Calculated properties

Cs$_{2}$K$_{2}$OCl$_{2}$ in I4/mmm, no. 139 by r2SCAN+rVV10 => average Cs Bader charge 0.80 e, average K Bader charge 0.80 e, average O Bader charge -1.48 e, average Cl Bader charge -0.86 e
scandium copper germanide (Sc$_{3}$Cu$_{4}$Ge$_{4}$) in Immm, no. 71 by r²SCAN => average Sc Bader charge 1.57 e, average Cu Bader charge -0.26 e, average Ge Bader charge -0.92 e
sodium magnesium indium iodide (Na$_{3}$MgIn$_{3}$I$_{8}$) in R$\bar{3}$m, no. 166 by r2SCAN+rVV10 => average Na Bader charge 0.86 e, average Mg Bader charge 1.68 e, average In Bader charge 0.64 e, average I Bader charge -0.78 e
nickel palladium germanide (NiPdGe$_{2}$) in Pmn2$_{1}$, no. 31 by r²SCAN => average Ni Bader charge -0.07 e, average Pd Bader charge -0.45 e, average Ge Bader charge 0.26 e
Ba-Ir-In compound Ba$_{3}$IrIn in P2$_{1}$/c, no. 14 by r²SCAN => average Ba Bader charge 0.99 e, average Ir Bader charge -1.46 e, average In Bader charge -1.52 e
strontium cobalt phosphide (SrCoP) in P4/nmm, no. 129 by r2SCAN+rVV10 => average Sr Bader charge 1.08 e, average Co Bader charge 0.07 e, average P Bader charge -1.15 e
Nb5GaSi2 in I4/mcm by r²SCAN => average Nb Bader charge 0.71 e, average Ga Bader charge -1.09 e, average Si Bader charge -1.22 e
hafnium zirconium tin carbide (Hf$_{2}$Zr$_{4}$Sn$_{3}$C$_{3}$) in C2/c, no. 15 by r²SCAN => average Hf Bader charge 1.64 e, average Zr Bader charge 1.61 e, average Sn Bader charge -1.00 e, average C Bader charge -2.24 e
VMoB4 in Immm by r²SCAN => average V Bader charge 1.31 e, average Mo Bader charge 1.03 e, average B Bader charge -0.59 e
La-Rh-Au-Sn compound LaRhAuSn$_{2}$ in P4/nmm, no. 129 by r²SCAN => average La Bader charge 1.60 e, average Rh Bader charge -1.16 e, average Au Bader charge -0.88 e, average Sn Bader charge 0.22 e
rocksalt GeS by r²SCAN => average Ge Bader charge 0.89 e, average S Bader charge -0.89 e
scandium iron boride (ScFe$_{3}$B$_{2}$) in P6/mmm, no. 191 by r²SCAN => average Sc Bader charge 1.60 e, average Fe Bader charge -0.01 e, average B Bader charge -0.78 e